Computed values

r²SCAN predicts that Hf2TiAl3 (P63/mmc) has an electron occupation of the 5d subshell per hafnium atom of 3.0, a normalized first moment of the occupied Hf 5d projected density of states about E_F of -1.68 eV, an electron occupation of the 3d subshell per titanium atom of 2.9, a normalized first moment of the occupied Ti 3d projected density of states about E_F of -1.42 eV, an electron occupation of the 3p subshell per aluminum atom of 2.4 and a normalized first moment of the occupied Al 3p projected density of states about E_F of -3.20 eV.

r²SCAN predicts that Mo₆LaSe₈ (#148) has an electron occupation of the 5d subshell per lanthanum atom of 1.7, an electron occupation of the 4f subshell per lanthanum atom of 0.2, a normalized first moment of the occupied La 4f projected density of states about E_F of -2.10 eV, an electron occupation of the 4d subshell per molybdenum atom of 5.2, a normalized first moment of the occupied Mo 4d projected density of states about E_F of -2.46 eV and an electron occupation of the 4p subshell per selenium atom of 4.4.

r²SCAN+rVV10 gives C₁₄H₁₄B₂N₂O₁₂Pt (#2) an electron occupation of the 2p subshell per nitrogen atom of 2.9, an occupied N 2p band center relative to the valence band maximum of -6.79 eV, an electron occupation of the 1s subshell per hydrogen atom of 0.5, an occupied H 1s band center relative to the valence band maximum of -7.09 eV, an electron occupation of the 5d subshell per platinum atom of 8.4 and an occupied Pt 5d band center relative to the valence band maximum of -1.79 eV.

r²SCAN+rVV10 predicts that CaLaAuSe3 (Cmcm) has an electron occupation of the 5d subshell per lanthanum atom of 1.9, an electron occupation of the 4f subshell per lanthanum atom of 0.2, an occupied La 4f band center relative to the valence band maximum of -1.37 eV, an electron occupation of the 5d subshell per gold atom of 9.6, an occupied Au 5d band center relative to the valence band maximum of -3.87 eV and an electron occupation of the 4p subshell per selenium atom of 4.9.

r²SCAN gives Ca₂CmSbO₆ (#7) a per-atom curium 6d orbital population (occupied states) of 1.2, a center of gravity of occupied Cm 6d states relative to the valence band edge E_v of -2.76 eV, a per-atom curium 5f orbital population (occupied states) of 7.1, a center of gravity of occupied Cm 5f states relative to the valence band edge E_v of -0.78 eV, an electron occupation of the 5s subshell per antimony atom of 0.7 and an occupied Sb 5s band center relative to the valence band maximum of -7.64 eV.

r²SCAN+rVV10 predicts that Ca₄SbAsI₂ (#10) has an electron occupation of the 4p subshell per arsenic atom of 5.0, an occupied As 4p band center relative to the valence band maximum of -1.23 eV, an electron occupation of the 5p subshell per iodine atom of 5.7 and an occupied I 5p band center relative to the valence band maximum of -4.10 eV.

r²SCAN predicts that Pt₆Rh₅Cr (#71) has an electron occupation of the 3d subshell per chromium atom of 4.9, a normalized first moment of the occupied Cr 3d projected density of states about E_F of -2.31 eV, an electron occupation of the 4d subshell per rhodium atom of 8.2, a normalized first moment of the occupied Rh 4d projected density of states about E_F of -2.78 eV, an electron occupation of the 5d subshell per platinum atom of 8.9 and a normalized first moment of the occupied Pt 5d projected density of states about E_F of -3.87 eV.

r²SCAN predicts that Ga₅Mn₂Ti₄ (#10) has an electron occupation of the 4p subshell per gallium atom of 2.4 and a normalized first moment of the occupied Ga 4p projected density of states about E_F of -3.29 eV.

r²SCAN predicts that CaSrGe (#189) has an electron occupation of the 4s subshell per germanium atom of 1.7, an occupied Ge 4s band center relative to the valence band maximum of -7.63 eV, an electron occupation of the 4p subshell per germanium atom of 4.4 and an occupied Ge 4p band center relative to the valence band maximum of -1.37 eV.

r²SCAN+rVV10 gives Cd₂BaAsP (#156) an electron occupation of the 4p subshell per arsenic atom of 4.8, an occupied As 4p band center relative to the valence band maximum of -2.07 eV, an electron occupation of the 3p subshell per phosphorus atom of 4.8 and an occupied P 3p band center relative to the valence band maximum of -2.23 eV.

r²SCAN predicts that Pd₂BaGe (#59) has an electron occupation of the 4p subshell per germanium atom of 3.2 and a normalized first moment of the occupied Ge 4p projected density of states about E_F of -3.09 eV.

r²SCAN predicts that Al₂GaV (#119) has an electron occupation of the 3p subshell per aluminum atom of 2.1 and a normalized first moment of the occupied Al 3p projected density of states about E_F of -4.49 eV.

r²SCAN predicts that Pd₄MgSc₂Y (#166) has an electron occupation of the 4d subshell per yttrium atom of 2.1, a normalized first moment of the occupied Y 4d projected density of states about E_F of -2.68 eV, an electron occupation of the 3d subshell per scandium atom of 1.7, a normalized first moment of the occupied Sc 3d projected density of states about E_F of -2.34 eV, an electron occupation of the 4d subshell per palladium atom of 9.4 and a normalized first moment of the occupied Pd 4d projected density of states about E_F of -3.51 eV.

r²SCAN gives Ga₈In₃Ca₃ (#71) an electron occupation of the 5s subshell per indium atom of 1.2, a normalized first moment of the occupied In 5s projected density of states about E_F of -5.27 eV, an electron occupation of the 5p subshell per indium atom of 2.1, a normalized first moment of the occupied In 5p projected density of states about E_F of -3.47 eV, an electron occupation of the 4s subshell per gallium atom of 1.1 and a normalized first moment of the occupied Ga 4s projected density of states about E_F of -6.50 eV.

r²SCAN predicts that Au₂La₆O (#14) has an electron occupation of the 5d subshell per lanthanum atom of 2.1, a normalized first moment of the occupied La 5d projected density of states about E_F of -1.51 eV, an electron occupation of the 4f subshell per lanthanum atom of 0.1, a normalized first moment of the occupied La 4f projected density of states about E_F of -1.85 eV, an electron occupation of the 5d subshell per gold atom of 9.4 and a normalized first moment of the occupied Au 5d projected density of states about E_F of -5.13 eV.

r²SCAN+rVV10 predicts that Cu₅K₂Te₅ (#63) has an electron occupation of the 3p subshell per potassium atom of 6.0, a normalized first moment of the occupied K 3p projected density of states about E_F of -14.73 eV, an electron occupation of the 3d subshell per copper atom of 9.8, a normalized first moment of the occupied Cu 3d projected density of states about E_F of -2.72 eV, an electron occupation of the 5s subshell per tellurium atom of 1.8 and a normalized first moment of the occupied Te 5s projected density of states about E_F of -11.61 eV.